Calculated properties

- Cu2S4VZn (I-42m): PET-OMat-S (machine-learned potential) compression modulus 77 GPa
- Pt2Se8SnV (P2/m): rVV10 compression modulus 46 GPa
- ordered Sr0.5Ca1.5IrAgN (Fmmm): SevenNet-0 (machine-learned potential) compression modulus 58 GPa
- VAu3 (Pm-3m): DFT (LDA) compression modulus 179 GPa